Calculated properties

Hf₂FePd intermetallic (space group P4/mmm, No. 123) was studied in r2SCAN, where its occupation n_5d per Hf atom equals 3.0, its DOS-weighted average of E − EF over occupied Hf 5d states equals -2.53 eV, its occupation n_3d per Fe atom equals 6.9, its DOS-weighted average of E − EF over occupied Fe 3d states equals -1.87 eV, its occupation n_4d per Pd atom equals 9.2 and its DOS-weighted average of E − EF over occupied Pd 4d states equals -4.03 eV.

cobalt ruthenium antimonide (CoRuSb₆) (space group C2/m, No. 12) was studied in r2SCAN, where its occupation n_5p per Sb atom equals 3.2 and its DOS-weighted average of E − EF over occupied Sb 5p states equals -2.72 eV.

VAgGa intermetallic (space group P4/nmm, No. 129) was studied in r2SCAN, where its occupation n_3d per V atom equals 4.0, its DOS-weighted average of E − EF over occupied V 3d states equals -1.43 eV, its occupation n_4d per Ag atom equals 9.8, its DOS-weighted average of E − EF over occupied Ag 4d states equals -5.13 eV, its occupation n_4s per Ga atom equals 1.2 and its DOS-weighted average of E − EF over occupied Ga 4s states equals -7.05 eV.

Ti₃Bi intermetallic (space group Cmcm, No. 63) was studied in r2SCAN, where its occupation n_3d per Ti atom equals 3.0, its DOS-weighted average of E − EF over occupied Ti 3d states equals -1.36 eV, its occupation n_6s per Bi atom equals 1.6, its DOS-weighted average of E − EF over occupied Bi 6s states equals -12.15 eV, its occupation n_6p per Bi atom equals 3.8 and its DOS-weighted average of E − EF over occupied Bi 6p states equals -4.01 eV.

CuGa intermetallic (space group Pnma, No. 62) was studied in r2SCAN, where its occupation n_3d per Cu atom equals 9.7, its DOS-weighted average of E − EF over occupied Cu 3d states equals -3.59 eV, its occupation n_4s per Ga atom equals 1.2, its DOS-weighted average of E − EF over occupied Ga 4s states equals -6.40 eV, its occupation n_4p per Ga atom equals 2.3 and its DOS-weighted average of E − EF over occupied Ga 4p states equals -4.04 eV.

PbCl2-type SrF₂ was studied in r2SCAN, where its occupation n_2p per F atom equals 5.8 and its mean energy of the filled fluorine 2p states measured from the valence band edge equals -0.91 eV.

Within r2SCAN, lanthanum platinum oxide (LaPtO₃) (space group Pbcm, No. 57) is found to have an occupation n_2p per O atom of 4.8 and a mean energy of the filled oxygen 2p states measured from the valence band edge of -3.19 eV.

Within r2SCAN, RhZnTeO₆ (space group P3̄1c, No. 163) is found to have an occupation n_3d per Zn atom of 9.9, a DOS-weighted average of E − EF over occupied Zn 3d states of -5.00 eV, an occupation n_4d per Rh atom of 7.0, a DOS-weighted average of E − EF over occupied Rh 4d states of -3.11 eV, an occupation n_5s per Te atom of 0.8 and a DOS-weighted average of E − EF over occupied Te 5s states of -10.19 eV.

barium calcium zirconium oxide (BaCaZr₂O₆) (space group Cmmm, No. 65) was studied in r2SCAN, where its occupation n_5p per Ba atom equals 5.9, its mean energy of the filled barium 5p states measured from the valence band edge equals -10.25 eV, its occupation n_4d per Zr atom equals 1.8, its mean energy of the filled zirconium 4d states measured from the valence band edge equals -2.78 eV, its occupation n_2p per O atom equals 5.1 and its mean energy of the filled oxygen 2p states measured from the valence band edge equals -1.71 eV.

Within r2SCAN, Ti₁₂AlSn₃ intermetallic (space group Pmmm, No. 47) is found to have an occupation n_3d per Ti atom of 2.9, a DOS-weighted average of E − EF over occupied Ti 3d states of -1.32 eV, an occupation n_3p per Al atom of 2.8, a DOS-weighted average of E − EF over occupied Al 3p states of -2.22 eV, an occupation n_5s per Sn atom of 1.4 and a DOS-weighted average of E − EF over occupied Sn 5s states of -8.33 eV.

CuTi3V2(PO4)6 (space group P1) was studied in r2SCAN+U, where its occupation n_3p per P atom equals 1.0, its mean energy of the filled phosphorus 3p states measured from the valence band edge equals -7.49 eV, its occupation n_2p per O atom equals 5.0 and its mean energy of the filled oxygen 2p states measured from the valence band edge equals -5.27 eV.

PaHg₃Se₂F₆ (space group C2/m, No. 12) was studied in r2SCAN+rVV10, where its occupation n_4p per Se atom equals 4.6, its mean energy of the filled selenium 4p states measured from the valence band edge equals -3.23 eV, its occupation n_2p per F atom equals 5.4 and its mean energy of the filled fluorine 2p states measured from the valence band edge equals -5.85 eV.

strontium ruthenium oxide (Sr₄Ru₃O₁₂) (space group Pmn2₁, No. 31) was studied in r2SCAN, where its occupation n_4d per Ru atom equals 5.5, its DOS-weighted average of E − EF over occupied Ru 4d states equals -4.66 eV, its occupation n_2p per O atom equals 5.0 and its DOS-weighted average of E − EF over occupied O 2p states equals -3.09 eV.

Within r2SCAN+U, radium lutetium molybdenum oxide (Ra₂LuMoO₆) (space group Immm, No. 71) is found to have an occupation n_2p per O atom of 5.1 and a mean energy of the filled oxygen 2p states measured from the valence band edge of -3.49 eV.

Sr2ZnSn3 (space group Pmm2) was studied in r2SCAN, where its occupation n_3d per Zn atom equals 10, its DOS-weighted average of E − EF over occupied Zn 3d states equals -7.99 eV, its occupation n_5s per Sn atom equals 1.5, its DOS-weighted average of E − EF over occupied Sn 5s states equals -7.94 eV, its occupation n_5p per Sn atom equals 3.5 and its DOS-weighted average of E − EF over occupied Sn 5p states equals -2.73 eV.

lanthanum gold tin germanide (La₂Au₄SnGe₃) (space group P4̄m2, No. 115) was studied in r2SCAN, where its occupation n_5d per La atom equals 2.1, its DOS-weighted average of E − EF over occupied La 5d states equals -2.68 eV, its occupation n_4f per La atom equals 0.2, its DOS-weighted average of E − EF over occupied La 4f states equals -1.90 eV, its occupation n_5d per Au atom equals 9.6 and its DOS-weighted average of E − EF over occupied Au 5d states equals -5.29 eV.

iron aluminum boride (FeAl₂B₂) (space group P4/mbm, No. 127) was studied in r2SCAN, where its occupation n_3d per Fe atom equals 7.0, its DOS-weighted average of E − EF over occupied Fe 3d states equals -1.76 eV, its occupation n_3p per Al atom equals 1.8, its DOS-weighted average of E − EF over occupied Al 3p states equals -5.98 eV, its occupation n_2p per B atom equals 2.8 and its DOS-weighted average of E − EF over occupied B 2p states equals -4.45 eV.

Within r2SCAN+U+rVV10, iron osmium chloride (Fe₂OsCl₈) (space group P1, No. 1) is found to have an occupation n_3d per Fe atom of 6.2, a mean energy of the filled iron 3d states measured from the valence band edge of -3.70 eV, an occupation n_5d per Os atom of 6.1, a mean energy of the filled osmium 5d states measured from the valence band edge of -3.31 eV, an occupation n_3p per Cl atom of 5.4 and a mean energy of the filled chlorine 3p states measured from the valence band edge of -3.19 eV.

Within r2SCAN, YPTe (space group Pnma, No. 62) is found to have an occupation n_5p per Te atom of 4.5 and a DOS-weighted average of E − EF over occupied Te 5p states of -2.76 eV.

Within r2SCAN, Y₃CBi (space group P4/mbm, No. 127) is found to have an occupation n_4d per Y atom of 2.1, an occupation n_2p per C atom of 3.4, a DOS-weighted average of E − EF over occupied C 2p states of -2.64 eV, an occupation n_6s per Bi atom of 1.6, a DOS-weighted average of E − EF over occupied Bi 6s states of -11.85 eV and an occupation n_6p per Bi atom of 3.7.

Within r2SCAN, ZrCoRhZn intermetallic (space group F4̄3m, No. 216) is found to have an occupation n_3d per Zn atom of 9.9 and a DOS-weighted average of E − EF over occupied Zn 3d states of -6.97 eV.

Within r2SCAN, Ti4GaP (space group P4/mcc) is found to have an occupation n_3d per Ti atom of 3.0, a DOS-weighted average of E − EF over occupied Ti 3d states of -1.25 eV, an occupation n_4s per Ga atom of 1.1, a DOS-weighted average of E − EF over occupied Ga 4s states of -6.83 eV, an occupation n_4p per Ga atom of 2.6 and a DOS-weighted average of E − EF over occupied Ga 4p states of -2.64 eV.

Rh₄IrGa₅ intermetallic (space group P4/mmm, No. 123) was studied in r2SCAN, where its occupation n_4p per Ga atom equals 2.1 and its DOS-weighted average of E − EF over occupied Ga 4p states equals -5.14 eV.

Within r2SCAN, scandium ruthenium silicide (Sc₃Ru₅Si₂) (space group P4/mbm, No. 127) is found to have an occupation n_3d per Sc atom of 1.8, a DOS-weighted average of E − EF over occupied Sc 3d states of -1.82 eV, an occupation n_4d per Ru atom of 7.6, a DOS-weighted average of E − EF over occupied Ru 4d states of -2.16 eV, an occupation n_3p per Si atom of 2.6 and a DOS-weighted average of E − EF over occupied Si 3p states of -4.17 eV.